formula; space group; case; observed; theory; result
α-quartz germania; P3121; -; density 4.28 g/cm³ (hexagonal quartz-like), a = 4.972, c = 5.648 Å (quartz type); PBEsol; "crystal density 4.252 g/cm3; average nearest-neighbor distance ⟨d_NN⟩ 1.752 Å; cell length a 4.987 Å; c 5.691 Å; average of the 4 shortest interatomic distances from the Ge site 1.755 Å"
Ba2HgGa2O6; R-3m; -; -; PBEsol; "crystal density 6.349 g/cm3; average nearest-neighbor distance ⟨d_NN⟩ 1.996 Å; cell length a 5.951 Å; c 18.18 Å; average of the 3 shortest interatomic distances from the Ga site 1.779 Å"
4H-tin(IV) selenide; P63mc; -; SnSe2 (trigonal, P-3m1): density 6.01 g/cm³; PBE+D3(BJ); "crystal density 5.994 g/cm3; average nearest-neighbor distance ⟨d_NN⟩ 2.732 Å; cell length a 3.839 Å; c 12.01 Å; average of the 3 shortest interatomic distances from the Se site 2.733 Å"
Cd8S5Se3; P3m1; -; -; PBEsol; "crystal density 5.187 g/cm3; average nearest-neighbor distance ⟨d_NN⟩ 2.547 Å; cell length a 4.186 Å; c 27.35 Å; average of the 4 shortest interatomic distances from the Cd site 2.565 Å"
BaHf3O6; P4/mmm; -; -; PBE; "crystal density 9.084 g/cm3; average nearest-neighbor distance ⟨d_NN⟩ 2.206 Å; cell length a 4.136 Å; c 8.214 Å; average distance from the Hf site to its first coordination shell 2.446 Å"
GeInSbS4; I-4m2; -; -; PBE; "crystal density 4.557 g/cm3; average nearest-neighbor distance ⟨d_NN⟩ 2.610 Å; cell length a 5.480 Å; c 10.62 Å; average of the 6 shortest interatomic distances from the In site 2.685 Å"
TaSiC2; P3m1; P3m1 order with 38% unlike pairs; -; PBE; "crystal density 7.800 g/cm3; average nearest-neighbor distance ⟨d_NN⟩ 1.972 Å; cell length a 3.217 Å; c 22.14 Å"
Zr3S4Se2; P-3m1; -; -; rVV10; "crystal density 4.297 g/cm3; average nearest-neighbor distance ⟨d_NN⟩ 2.618 Å; cell length a 3.742 Å; c 17.84 Å; average of the 6 shortest interatomic distances from the Zr site 2.634 Å"